DFT results

## [SnCl3(OH)(H2O)2] dissolved in water, octahedral, singlet
B3LYP-D4/C-PCM with 12 explicit outer waters results
Sn–Cl bond length (avg.): 2.454 Å
mean Sn–O(hydroxo) distance: 2.035 Å
average tin–water bond length: 2.152 Å
number of hydrogen bonds accepted from the solute by outer-shell water molecules: 5
number of H-bonds accepted from outer-shell waters: 3

## [SnCl3(H2O)3]+ in aqueous media, octahedral, singlet
B3LYP-D4/C-PCM with 12 explicit outer waters results
Sn–Cl bond length (avg.): 2.425 Å
average tin–water bond length: 2.131 Å
number of hydrogen bonds accepted from the solute by outer-shell water molecules: 6
number of H-bonds accepted from outer-shell waters: 1

## [SnCl2(OH)4]²⁻ dissolved in water, octahedral, singlet
B3LYP-D4/C-PCM with 12 explicit outer waters results
Sn–Cl bond length (avg.): 2.553 Å
mean Sn–O(hydroxo) distance: 2.071 Å
number of hydrogen bonds accepted from the solute by outer-shell water molecules: 4
number of H-bonds accepted from outer-shell waters: 9

## [SnCl(OH)3(H2O)2] dissolved in water, octahedral, singlet
B3LYP-D4/C-PCM with 12 explicit outer waters results
Sn–Cl bond length (avg.): 2.453 Å
mean Sn–O(hydroxo) distance: 2.052 Å
average tin–water bond length: 2.178 Å
number of hydrogen bonds accepted from the solute by outer-shell water molecules: 5
number of H-bonds accepted from outer-shell waters: 6